DFT results

Formula, System, Method, Remark, Activation barrier from reactants adsorbed at infinite separation [eV]
surface step CCHCHCHCHCC* + O* → CCCHCHCHCC* + OH* on the (110) face of molybdenum, -, optB88-vdW//rev-vdW-DF2, the same calculation in rev-vdW-DF2 missed its lab check, 2.08
reaction Ru(Me-amd)* + O* → Ru(CH3NC(CH3)NCH2)* + OH* on Ru(0001), "Me-amd: N,N'-dimethylacetamidinate", optB88-vdW//rev-vdW-DF2, "the same calculation in rev-vdW-DF2 missed its lab check; the barrier may be too low, as DFT didn't follow the whole path", 1.67